Computed values

Ruddlesden-Popper Ba2SnO4 (I4/mmm), +2% uniaxial strain along [110], other dimensions held / PBEsol / average electron effective mass 0.38 m₀
Li2HPS4 (P1) / LDA / directional harmonic mean hole mass ⟨1/mh*⟩⁻¹ 1.352 m₀
Fe6PtNi (P4/mmm), P4/mmm ordering, 67% unlike pairs / PBEsol / calculated density 10.34 g/cm3 / average nearest-neighbor distance ⟨dNN⟩ 2.457 Å
MgNbOsAl (F-43m) / HSE06 / average volume per atom 15 Å^3/atom
In3S4 (P-43m) / LDA / electronic DOS in a window of about ±0.2 eV centered on the Fermi energy 0.319 states/eV per atom / energy relative to the Fd-3m phase 84.90 meV/atom
MgZnHfO4 (Imma) / HSE06 / theoretical bandgap 5.1 eV
Ni7Ge (P-6m2) / SevenNet-l3i5 (machine-learned potential) / E_f -0.1 eV per atom
Hf2N2Se (P6_3/mmc), +1.6% isotropic strain within the (0001) plane / PBEsol / directional harmonic mean hole mass ⟨1/mh*⟩⁻¹ 0.403 m₀ / energy difference ΔE with respect to the unstrained lattice 7.866 meV/atom / ⟨σ∥⟩ (tension positive) 5.422 GPa
alpha-GeSe, at p = 2 GPa / rev-vdW-DF2 / Voigt–Reuss–Hill shear modulus 25.61 GPa / Hill-averaged Young's modulus 63.70 GPa / enthalpy difference with respect to the B1 phase 12.45 meV/atom / Poisson's ratio (Hill) 0.244
CuGaBr4 (I-4) / PBEsol / B0 9 GPa
Sr2CoGe (R3m), uniaxial strain ∥ [0001]: -2% / PBEsol / average volume per atom 29 Å^3/atom
Mg3Zn3Se5Te (P3m1), using the Cd3Zn3Se5Te cell parameters / r2SCAN / theoretical bandgap 1.2 eV
TaCoIr (Cmcm), on the lattice of TaCoNi / HSE06 / electronic DOS in a window of about ±0.2 eV centered on the Fermi energy 0.512 states/eV per atom
Au4Ge (I4/m) / r2SCAN+SOC / theoretical bandgap 0.0 eV
Sn3O4 (P2_1/c), +3% isotropic strain within the (100) plane / rev-vdW-DF2 / average volume per atom 17 Å^3/atom
Pt3TeS3Se2 (P3m1) / HSE06+D3(BJ) / theoretical bandgap 0.0 eV